* CaAl2Si2 (calcium aluminum silicide) (P-3m1), gallium-on-aluminum substitution (GaAl), x_Ga = 16.7%: GGA-PBEsol a-axis lattice constant 4.125 Å, lattice constant c 6.987 Å, average nearest-neighbor distance at the 4-coordinate dopant site 2.518 Å, ΔV_atom/V_atom -0.199 %
* GaScIn2O6 (R3): optB88-vdW electron effective mass 0.27 m_0
* TiNiGe (titanium nickel germanide) (Pnma), (1 0 0) facet, slab thickness = 6.2 Å: GGA-PBE (remark: doubtful: it includes the strain energy of another functional's geometry) specific surface energy 2.25 J/m²
* K5Ca2Bi3 (I4/mmm): GGA-PBE enthalpy of formation -0.54 eV/atom
* ordered Mg0.2Cd0.2Zn0.6S (R3m): DFT-LDA direction-averaged hole mass mh (harmonic mean) 0.523 m_0
* SrCuMnAs2 (I-4m2), (100) surface, 8.1 Å film: GGA-PBEsol density of states within about 0.2 eV of the Fermi energy 0.334 states/eV per atom, DOS spin polarization near EF 71.55 %, largest local magnetic moment (spin contribution) 3.610 μB
* Br9Cs3Sb2 (P-3m1): r²SCAN (remark: doubtful: it includes the strain energy of another functional's geometry) enthalpy of formation -1.47 eV/atom
* Cs2CaZnBr6 (cesium calcium zinc bromide) (Fm-3m), (1 1 0) facet, slab thickness = 15.7 Å: GGA-PBE ionization energy 6.39 eV